Computed values

* rutile-type TiO2 with 3 Hf substituted for Ti per 8 formula units, Imm2, one SQS realization at zero stress, a ≤ b in the ideal rutile setting: r2SCAN+rVV10 (remark: not checked against measurements) lattice constant a 4.692 Å, lattice constant b 4.692 Å, lattice constant c 3.053 Å, volume per formula unit 33.59 Å³, largest deviation of a cell angle from 90° 0.8 degrees
* beta-Ga2O3, complex of Be incorporated on the Ga sublattice and C incorporated on the O sublattice, charge +3, at a 6-fold site of Ga and a 4-fold site of O, C1 but nearly Cs symmetry, local vibrational mode: the 2nd highest of 3: HSE06 at r2SCAN's lattice (remark: its lab check passed, but had no case like this) harmonic wavenumber 1323 cm-1
* α-cristobalite SiO2(101) with 4.9 single silanols per nm², reaction O-SiMe3* + MoO2Cl2 → O-MoO2Cl* + SiMe3Cl (inhibitor's displacement; following O-H* + SiMe3(NMe2) → O-SiMe3* + HNMe2; the grafted Si is bonded to one O of the surface), 1.63 nm² cell: r2SCAN+rVV10 (remark: not checked against measurements) activation barrier (from the adsorbed state) 1.99 eV, transition-state energy (relative to the separated reactants) 1.28 eV, reverse barrier (from the adsorbed products) 1.68 eV, overall barrier (largest rise from any state to a later one, desorption included) 1.99 eV
* amorphous HfO2 sandwiched between two Ru(0001) electrodes, O atom (bonded to 3 Hf at 2.02 to 2.15 Å; 1.6 Å from the defect's centre; 3.1 Å into the amorphous HfO2 from the electrode's outer plane) at an O vacancy (2.2 Å into the amorphous HfO2 from the electrode's outer plane) in a stack: PBEsol ΔSCF on r2SCAN geometries (remark: atoms' shifts narrowly missed their lab check; one small model of the interface; the stack has a lower, rebuilt form; includes a wider rearrangement of the stack; the shift's zero is unsure by a few tenths of an eV) core-level O 1s binding-energy shift (relative to the mean line 3 to 5.5 Å from the metal in the amorphous HfO2 without the defect) 0.02 eV, initial-state part of the O 1s shift (relative to the mean line 3 to 5.5 Å from the metal in the amorphous HfO2 without the defect) 0.28 eV, final-state (screening) part of the O 1s shift (relative to the mean line 3 to 5.5 Å from the metal in the amorphous HfO2 without the defect) -0.26 eV